Calculated properties

At the r²SCAN level, N_i diffusion in RhSi (space group #62) (remark: not checked against measurements) shows a migration barrier for diffusion along [010] (without zero-point energy) of 0.89 eV and a migration barrier for diffusion along [010] (with zero-point energy) of 0.86 eV.